Calculated properties

Calculations on a surface Ru atom (bonded to O and 9 Ru, and to C of the adsorbate; 1.1 Å below the adsorbate-free surface's top heavy atom; one of 2 alike) beside intact adsorbed CF on Ru(0001) surface with a 1/4 ML p(2×2) oxygen adlayer in hcp hollow sites (adsorbate coverage of 0.99 per nm²) with PBEsol ΔSCF on r2SCAN+rVV10 geometries (remark: its lab check passed, but had no case like this; at best metastable, as a reacted form is lower) yield a Ru 3d5/2 core-level binding energy (CLBE, Fermi-level reference, aligned to one measured peak) of 280.09 eV and a Ru 3d5/2 relative binding energy (substrate line set to zero) of 0.10 eV.

Calculations on BaF2 (Fm-3m) (cubic fluorite phase, [111] tensile loading, zero lateral and shear stresses) with DFT-r2SCAN yield an ε_trans (⊥ load, ⊥ [1-10]) at ε_axial = +15% of -3.3 %, an ε_trans (⊥ load, ⊥ [1-10]) at ε_axial = +17.5% of -3.6 % and an ε_trans (⊥ load, ⊥ [1-10]) at ε_axial = +20% of -3.8 %.

Calculations on the (Ge_Al–Zn_Al) defect complex in w-AlN (charge -1, spin 1/2, about C1 symmetry, nucleus: Al with 4 N at 1.89 to 1.90 Å, 5.22 Å from the atom with the most spin) with DD-PBE0 on HSE06 geometries (remark: this charge is never the stable one) yield an aluminum-27 nuclear quadrupole coupling eQV_zz/h of 2.01 MHz and a spin-up minus spin-down electron count in the atom's Voronoi cell of 0.004 electrons.

With HSE06-D3(BJ)//r2SCAN+rVV10, we obtain for the reaction Al(acnac)2* + F* → Al vacancy + AlF(acnac)2(g) (acnac = 4-iminopent-2-en-2-olate) at a top Al atom (originally bonded to 6 F) on six-coordinate site of α-AlF3(01-12) (surface unit cell of 1.92 nm²) (remark: not checked against measurements; a state may be metastable) an etch product desorption energy of 5.23 eV.

With DFT-r2SCAN, we obtain for Ca on Ga's site next to Ge on Ga's site in beta-Ga2O3 (C2/m) (charge 0, on the Ga site with 6 O at 1.94 to 2.07 Å and the Ga site with 4 O at 1.84 to 1.87 Å) a QTAIM charge of a single O atom 4.9 Å away from the defect centre of -1.30 e.

With r2SCAN on HSE06 geometries, we obtain for B on Si's site next to interstitial Li in α-quartz SiO2 (P3221) (charge +1, spin 1/2, about C1 symmetry, nucleus: O with 1 Si at 1.67 Å and 1 Li at 1.90 Å, with the most spin) (remark: in a test radical the isotropic part was over 25% off the all-electron value) a ¹⁷O Fermi contact term of -94.6 MHz and an axial component of the ¹⁷O hyperfine tensor, (A∥ − A_iso)/2 of -127 MHz.

With DD-PBE0 on r2SCAN geometries, we obtain for Au interstitial in hydrogenated amorphous silicon nitride (a-SiN:H, 20 at.% H) (charge state +1, E_F at midgap, averaged over the lowest-energy site of each cell) (remark: not checked against measurements; the glass is a bond-switching model; the guest binds to a flaw of the glass in some cells) a solution energy (atomic Au reference) of -1.50 eV.

Calculations on interstitial H (charge 0; as H on metal; nearest metals Zn at 1.7 Å, Zn at 2.0 Å, In at 3.1 Å, Ga at 3.1 Å and Zn at 3.3 Å) in amorphous In-Ga-Zn oxide (In:Ga:Zn = 2:1:2) with DFT-HSE06 (remark: not checked against measurements; a learned potential made the glass; the structure isn't a minimum in HSE06) yield a formation energy of this charge state above the mean of its two neighbours, positive if never stable, hydride only at -1 of 2.60 eV.

With harmonic transition-state theory on RPBE//rev-vdW-DF2, we obtain for the reaction PH* → H* + P* on Al/Ru-terminated RuAl(110) a base-10 logarithm of the forward reaction rate constant in s⁻¹ at 200 °C of 9.4, a base-10 logarithm of the forward reaction rate constant in s⁻¹ at 300 °C of 10.0, a base-10 logarithm of the forward reaction rate constant in s⁻¹ at 400 °C of 10.4 and a log10 of the reverse reaction rate per site in s⁻¹ at unit coverages and 300 °C of 2.6.

Calculations on the (Y_Zr–V_O) defect complex in ordered Hf0.5Zr0.5O2 (Pc) (chemically ordered alloy, most stable configuration at every charge state) with DFT-HSE06 (remark: the supercell may bias an open shell's anisotropy; not checked against measurements) yield a formation energy change ΔE_form at the VBM for defect charge +2 and a -1.5% hydrostatic change in cell volume of 107 meV, a formation energy change ΔE_form at the VBM for defect charge +2 and a +1.5% hydrostatic change in cell volume of -117 meV, a formation enthalpy change of the defect in charge state +2 with -2% equibiaxial strain in the (001) plane, Fermi energy at the valence-band edge of 79 meV, a formation enthalpy change of the defect in charge state +2 with +2% equibiaxial strain in the (001) plane, Fermi energy at the valence-band edge of -124 meV, a ΔE_f (q = +2, E_F = E_VBM) at -1% strain under uniaxial stress along [100] of -10 meV and a ΔE_f (q = +2, E_F = E_VBM) at +1% strain under uniaxial stress along [100] of 2 meV.

With DD-r2SCAN, we obtain for the point defect Ge_P in ZB InP (total magnetization (μB): 1 for q = 0, 0 for q = -1) (remark: such values missed their lab check) a vertical photoluminescence energy for electron capture at charge 0 of 0.97 eV and a vertical excitation energy from the VBM to the defect level, initial charge state 0 of 0.51 eV.

Calculations on Ba on Hf's site next to Ti on Hf's site in monoclinic HfO2 (P21/c) (charge -1, spin 1/2, about C1 symmetry, nucleus: Ba with 8 O at 2.37 to 3.14 Å, part of the defect, 4.39 Å from the atom with the most spin) with DFT-HSE06 (remark: this charge is never the stable one; the isotropic part lacks core polarization) yield an isotropic ¹³⁷Ba hyperfine coupling a of 49.1 MHz and an anisotropic ¹³⁷Ba hyperfine parameter b (A∥ = a + 2b) of 14.6 MHz.

Calculations on the band of the bend of OH bonded to three Al (the 4th highest in wavenumber of 4 such; 2 modes per cell) at the reacting site after the step O-H* + SiMe3(NMe2) → O-SiMe3* + HNMe2 on hydroxylated α-Al2O3(1-102) surface with 4.1 terminal and 4.1 bridging OH groups per nm² (1.2 nm² supercell) with DFT-PBEsol (remark: not checked against measurements; the product may have lower forms) yield an out-of-plane IR intensity per cell of 32 km/mol.

With LAK on r2SCAN geometries, we obtain for a hydroxyl's O at interstitial H (charge +1) in amorphous Ga-Zn mixed oxide with a molar Ga-to-Zn ratio of 1:5 (remark: such values missed their lab check; a learned potential made the glass; some sites include a lasting rearrangement of the glass) an average magnitude of C_Q = e²qQ/h for ¹⁷O across 28 sites of 5.67 MHz, a lowest absolute value of C_Q(¹⁷O) across 28 sites of 4.05 MHz, a 28-site maximum of the magnitude of C_Q = eQV_zz/h for O-17 of 7.03 MHz, a 1σ dispersion in the magnitude of C_Q (e²qQ/h) for ¹⁷O over 28 sites of 1.00 MHz, a mean absolute nuclear quadrupole coupling constant C_Q of oxygen-17 across the 5 sites bonded to 1 gallium and 2 zinc neighbours of 5.54 MHz and a magnitude of the ¹⁷O quadrupole coupling constant C_Q (e²qQ/h), mean of 19 sites bonded to 3 Zn of 5.64 MHz.

Calculations on the reaction Cu(P(CH3)3)(acac)(g) + 3/2 [Al(N(CH3)2)3]2(g) → CuAl2(s) + Al(N(CH3)2)2(acac)(g) + P(CH3)3(g) + 7/2 HN(CH3)2(g) + 7/2 CH3NCH2(g) (acac: acetylacetonate) with ωB97M(2) with measured sublimation enthalpies and rev-vdW-DF2's formation energy of the solid (remark: the same calculation in ωB97M-V missed its lab check) yield a reaction enthalpy at 298 K of 6.79 eV.

Calculations on interstitial H at the (011) twin boundary in C54 TiSi2 (one solute atom per 1.13 nm², with a the shortest axis and c the longest) with RPBE (remark: not checked against measurements; the fracture surfaces are metastable; may depend strongly on the coverage) yield a Rice-Wang ΔW_sep per solute, most favorable free-surface site on either side of the fracture (< 0 embrittling) of -0.70 eV.